With hybrid DFT (HSE06), we obtain for a Ge dangling bond with mixed back-bonding (two Si, one Ge) near SiO$_2$-covered relaxed Si$_{0.25}$Ge$_{0.75}$(001) (0.9 Å into the Si0.25Ge0.75 from interface 1, total charge 0, reaction: Ge• + H2 → Ge-H + H) (remark: one path at one site in one model; the released atom ends up bonded, not free; this method missed its lab check) an initial-state energy relative to the isolated neutral dangling bond and gas-phase H$_2$ of 0.05 eV, a saddle-point energy relative to the neutral dangling bond and H$_2$ at infinite separation of 0.80 eV and an energy of the separated products relative to the separated reactants of 1.28 eV.
With HISS, we obtain for a Ge dangling bond (backed by three Si) near the interface of SiO2 on relaxed Si0.75Ge0.25(001) (0.5 Å into the Si0.75Ge0.25 from interface 2, total charge 0, reaction: Ge• + H2 → Ge-H + H) (remark: one path at one site in one model; the same calculation in HSE06 missed its lab check) an initial-state energy relative to the isolated neutral dangling bond and gas-phase H$_2$ of 0.01 eV, a saddle-point energy relative to the neutral dangling bond and H$_2$ at infinite separation of 1.35 eV and an energy of the separated products relative to the separated reactants of 1.31 eV.
With DFT (r2SCAN), we obtain for an N dangling bond bonded to three Ga, close to the interface of SiO$_2$ on polar GaN faces (1.0 Å into the GaN from interface 2, the N face, (000-1), of GaN against SiO2, total charge 0, reaction: N• + H2 → N-H + H) (remark: one path at one site in one model; the reactants have a lower arrangement; not checked against measurements) an initial-state energy relative to the isolated neutral dangling bond and gas-phase H$_2$ of 0.72 eV.
With DFT (r2SCAN), we obtain for a Si dangling-bond trap with three C back-bonds near the nitridated SiO$_2$/4H-SiC interface on the polar faces (0.7 Å into the 4H-SiC from interface 1, the Si face, (0001), of 4H-SiC against nitrided SiO2, total charge 0, reaction: Si• + H2 → Si-H + H) (remark: one path at one site in one model; the same calculation in HSE06 missed its lab check) an initial-state energy relative to the isolated neutral dangling bond and gas-phase H$_2$ of 0.16 eV and an energy of the separated products relative to the separated reactants of 0.78 eV.
With RPBE, we obtain for a threefold-coordinated Ga atom with one dangling bond and three As neighbours, near the interface between HfO$_2$ and GaAs(110) (1.0 Å into the GaAs from interface 2, the lower (110) face of GaAs against HfO2, total charge 0, reaction: Ga• + H2 → Ga-H + H) (remark: one path at one site in one model; the released atom ends up bonded, not free; not checked against measurements) an initial-state energy relative to the isolated neutral dangling bond and gas-phase H$_2$ of 0.61 eV, a saddle-point energy relative to the neutral dangling bond and H$_2$ at infinite separation of 1.13 eV, a ΔE$_{FS}$ vs. DB⁰ + H$_2$(g) of 0.84 eV and an energy of the separated products relative to the separated reactants of 1.82 eV.
Calculations on an N dangling bond bonded to three Ga, close to the interface of SiO$_2$ on polar Al$_{0.25}$Ga$_{0.75}$N faces (0.9 Å into the Al0.25Ga0.75N from interface 2, the N face, (000-1), of Al0.25Ga0.75N against SiO2, total charge 0, reaction: N• + H2 → N-H + H) with LC-ωPBE (remark: one path at one site in one model; not checked against measurements) yield an initial-state energy relative to the isolated neutral dangling bond and gas-phase H$_2$ of 0.03 eV, a ΔE$_{FS}$ vs. DB⁰ + H$_2$(g) of -0.49 eV and an energy of the separated products relative to the separated reactants of -0.53 eV.
Calculations on a Si dangling bond (three O back bonds) near the SiO$_2$/Si(001) interface (model 4) (3.3 Å into the amorphous SiO2 from interface 1, total charge 0, reaction: Si• + H2 → Si-H + H) with HISS (remark: one path at one site in one model; the same calculation in HSE06 missed its lab check) yield an initial-state energy relative to the isolated neutral dangling bond and gas-phase H$_2$ of 0.10 eV, a saddle-point energy relative to the neutral dangling bond and H$_2$ at infinite separation of 0.62 eV and an energy of the separated products relative to the separated reactants of 0.22 eV.
With HISS, we obtain for a silicon dangling bond with three silicon back bonds near the interface of HfO$_2$ on SiO$_2$/Si(001) (0.6 Å into the Si from interface 4, the lower (001) face of Si against SiO2, total charge 0, reaction: Si• + H2 → Si-H + H) (remark: one path at one site in one model; the released atom ends up bonded, not free; an end point may not be fully relaxed; the same calculation in HSE06 missed its lab check) an initial-state energy relative to the isolated neutral dangling bond and gas-phase H$_2$ of 0.28 eV and an energy of the separated products relative to the separated reactants of 1.15 eV.
With r²SCAN+rVV10, we obtain for a near-interface Si dangling bond with three Si back-bonds at Si$_2$N$_2$O/Si(001) (1.0 Å into the Si from interface 2, total charge 0, reaction: Si• + H2 → Si-H + H) (remark: one path at one site in one model; the released atom ends up bonded, not free; an end point may not be fully relaxed; the same calculation in HSE06 missed its lab check) an initial-state energy relative to the isolated neutral dangling bond and gas-phase H$_2$ of 0.49 eV, a saddle-point energy relative to the neutral dangling bond and H$_2$ at infinite separation of 1.28 eV and an energy of the separated products relative to the separated reactants of 1.33 eV.
With RPBE, we obtain for a N3≡Si• dangling bond near the Si$_3$N$_4$/GaN polar-face interfaces (5.1 Å into the amorphous Si3N4 from interface 2, the N face, (000-1), of GaN against Si3N4, total charge 0, reaction: Si• + H2 → Si-H + H) (remark: one path at one site in one model; not checked against measurements) an initial-state energy relative to the isolated neutral dangling bond and gas-phase H$_2$ of 0.70 eV, a saddle-point energy relative to the neutral dangling bond and H$_2$ at infinite separation of 1.22 eV, a ΔE$_{FS}$ vs. DB⁰ + H$_2$(g) of 1.18 eV and an energy of the separated products relative to the separated reactants of 0.83 eV.
With RPBE, we obtain for a Ge dangling bond (backed by three O) near the interface of GeO2 on Ge(111) (5.9 Å into the amorphous GeO2 from interface 2, total charge 0, reaction: Ge• + H2 → Ge-H + H) (remark: one path at one site in one model; not checked against measurements) an initial-state energy relative to the isolated neutral dangling bond and gas-phase H$_2$ of 0.09 eV, a saddle-point energy relative to the neutral dangling bond and H$_2$ at infinite separation of 1.51 eV, a ΔE$_{FS}$ vs. DB⁰ + H$_2$(g) of 1.47 eV and an energy of the separated products relative to the separated reactants of 1.27 eV.
Calculations on an N dangling bond (backed by three Ga) near the interface of Al2SiO5 on GaN(0001) (1.1 Å into the GaN from interface 2, the N face, (000-1), of GaN against Al2SiO5, total charge 0, reaction: N• + H2 → N-H + H) with r²SCAN+rVV10 (remark: one path at one site in one model; the start was held apart, and is no minimum; the released atom ends up bonded, not free; not checked against measurements) yield an initial-state energy relative to the isolated neutral dangling bond and gas-phase H$_2$ of 0.56 eV.
Calculations on a threefold-coordinated N with a dangling bond (bonded to two Ga and one Al) near Si$_3$N$_4$/Al$_{0.25}$Ga$_{0.75}$N interfaces on polar Al$_{0.25}$Ga$_{0.75}$N faces (0.9 Å into the Al0.25Ga0.75N from interface 2, the N face, (000-1), of Al0.25Ga0.75N against Si3N4, total charge 0, reaction: N• + H2 → N-H + H) with LC-ωPBE (remark: one path at one site in one model; the released atom ends up bonded, not free; an end point may not be fully relaxed; not checked against measurements) yield an initial-state energy relative to the isolated neutral dangling bond and gas-phase H$_2$ of 0.14 eV and an energy of the separated products relative to the separated reactants of -0.45 eV.
With HISS, we obtain for a C dangling bond (backed by three Si) near the interface of Al2O3 on 4H-SiC(0001) (0.9 Å into the 4H-SiC from interface 2, the C face, (000-1), of 4H-SiC against Al2O3, total charge 0, reaction: C• + H2 → C-H + H) (remark: one path at one site in one model; the released atom ends up bonded, not free; the same calculation in HSE06 missed its lab check) an initial-state energy relative to the isolated neutral dangling bond and gas-phase H$_2$ of 0.89 eV, a saddle-point energy relative to the neutral dangling bond and H$_2$ at infinite separation of 0.99 eV and an energy of the separated products relative to the separated reactants of 0.22 eV.
Calculations on a Si•(Si₂Ge) dangling bond near the HfO$_2$/SiO$_2$/Si$_{0.5}$Ge$_{0.5}$(001) interface with the Si$_{0.5}$Ge$_{0.5}$ held to the Si in-plane lattice (0.5 Å into the Si0.5Ge0.5 from interface 1, the upper (001) face of Si0.5Ge0.5 against SiO2, total charge 0, reaction: Si• + H2 → Si-H + H) with HISS (remark: one path at one site in one model; the bonds that change differ from those named; the released atom ends up bonded, not free; the same calculation in HSE06 missed its lab check) yield an initial-state energy relative to the isolated neutral dangling bond and gas-phase H$_2$ of -0.25 eV, a saddle-point energy relative to the neutral dangling bond and H$_2$ at infinite separation of 1.29 eV, a ΔE$_{FS}$ vs. DB⁰ + H$_2$(g) of -0.02 eV and an energy of the separated products relative to the separated reactants of 1.01 eV.